Computed values

* gas-phase bond fission of ZnCl(NH$_{2}$) yielding Zn(NH$_{2}$) + Cl: CCSD(T)//ωB97X-D3(BJ) (remark: not checked against measurements) BDE at 0 K 4.69 eV
* unimolecular gas-phase decomposition of RuH$_{2}$(PF$_{3}$)$_{3}$ to RuH$_{2}$(PF$_{3}$)$_{2}$ + PF$_{3}$: r2SCAN-D4//ωB97X-D3(BJ) (remark: not checked against measurements) BDE at 0 K 1.94 eV